Formula, Theory, Remark, Result
B-type pentoxide-structured Nb2O5(110) with a Cr(110) overlayer, r²SCAN+rVV10 with HSE06 band edges, -, barrier height Φ_Bn 0.321 eV
ScAl3(100) [Pm-3m] contact on AlSb(100) [F-43m], r²SCAN+rVV10 with HSE06 band edges, this method failed a lab check: a barrier's change between two metals on one substrate, barrier height Φ_Bn 1.03 eV; barrier height Φ_Bp 0.519 eV
ThTe(110) [Pm-3m] contact on CsPbF3(110) [Pm-3m], r²SCAN+rVV10 with HSE06 band edges, this method failed a lab check: a barrier's change between two metals on one substrate, barrier height Φ_Bn 1.07 eV; barrier height Φ_Bp 1.69 eV
P63/mmc TaS2(0001) on F-43m VFeSb(110), r²SCAN+rVV10 with HSE06 band edges, this method failed a lab check: a barrier's change between two metals on one substrate, barrier height Φ_Bn 0.698 eV; barrier height Φ_Bp 0.746 eV
monolayer WSe2 on Tl(10-10), r²SCAN+rVV10 with HSE06 band edges, "this method failed a lab check: a barrier's change between two contacts, against spectra", barrier height Φ_Bn 0.480 eV; barrier height Φ_Bp 1.27 eV
"Au(111) [Fm-3m] contact on SrCO3(100) [Pnma], coincidence cell 2", r²SCAN+rVV10 with HSE06 band edges, this method failed a lab check: a barrier's change between two metals on one substrate, barrier height Φ_Bn 3.91 eV; barrier height Φ_Bp 2.50 eV
"TbMg(111) [Pm-3m] contact on HfO2(111) [Fm-3m], coincidence cell 2", r²SCAN+rVV10 with HSE06 band edges, this method failed a lab check: a barrier's change between two metals on one substrate; 4f levels left out, barrier height Φ_Bn 0.781 eV; barrier height Φ_Bp 4.65 eV
Cu(111) [Fm-3m] contact on Nd2O3(0001) [P-3m1], r²SCAN+rVV10 with HSE06 band edges, this method failed a lab check: a barrier's change between two metals on one substrate; 4f levels left out, barrier height Φ_Bn 1.82 eV; barrier height Φ_Bp 3.45 eV